DFT results

Within rev-vdW-DF2, Si2H6/Mo(321) with 1.8 acac nm⁻² preadsorbed (1.67 nm² cell, acac: acetylacetonate) (remark: an adsorbed state may be short-lived; only a state on top of the layer, and a chemisorbed one may have been missed; it may split as it lands; the layer has a lower arrangement that the search missed) is found to have a longest Si-H bond length within the adsorbate of 1.50 Å and a Si-Si bond length within the adsorbate of 2.34 Å.